DFT results

bare W(110), Br atom (bonded to 3 W of the surface; one of 2 alike) of reacted TiBr4 (split into Br2Ti (on W) and 2 × Br (on W)), coverage 0.88 per nm²
functional: PBEsol ΔSCF on r²SCAN+rVV10 geometries
remark: not checked against measurements; other products may be lower
BE(Br 3d5/2) + Φ(adsorbate-free surface) − BE(Br 3d5/2, Br bonded to Ti in TiBr4 gas): -1.16 eV

bare amorphous Al2O3, Br atom (bonded to Al of the surface) of reacted HBr (split into Br (on Al) and H (on O)), coverage 0.90 per nm²
functional: PBEsol ΔSCF on r²SCAN+rVV10 geometries
remark: not checked against measurements; one small patch, and a learned potential made the glass; other products may be lower
Br 3d5/2 BE shift (reference: Br attached to H in HBr vapor): -2.73 eV

bare (010) surface of NiSi (space group Pnma, b < a and b < c), Br atom (bonded to Si of the surface) of reacted TiBr4 (split into Br3Ti (on Ni and Si) and Br (on Si)), adsorbate coverage of 0.89 per nm²
functional: PBEsol ΔSCF on r²SCAN+rVV10 geometries
remark: not checked against measurements; the thin slab distorts; the surface is metastable, as it has a lower form; other products may be lower
BE(Br 3d5/2) + Φ(adsorbate-free surface) − BE(Br 3d5/2, Br bonded to Ti in TiBr4 gas): -2.44 eV

HfO2(-111) (monoclinic, clean surface), Br atom (bonded to 2 Hf of the surface) of reacted Br2 (split into Br (on Hf) and Br (on O)), adsorbate coverage of 0.76 per nm²
functional: r²SCAN ΔSCF on r²SCAN+rVV10 geometries
remark: not checked against measurements; other products may be lower
Br 3d5/2 binding energy shift relative to Br bonded to Br in gas-phase Br2: -3.77 eV
Br 3d5/2 initial-state shift vs Br bound to Br in gaseous Br2: -2.03 eV
ΔBE_final-state(Br 3d5/2) relative to Br bonded to Br in Br2(g): -1.74 eV